Calculated properties

Sc2RuCo in Fm-3m / r2SCAN meta-GGA / C44 57.93 GPa / Poisson's ratio (Hill) 0.292 / isotropic aggregate VP 5.914 km/s / vt (polycrystal) 3.203 km/s / θD from elastic constants 425.0 K
Y2Au2Zn in Cmmm / GGA-PBEsol (remark: without LO-TO splitting) / highest optical phonon frequency at Γ 184 cm⁻¹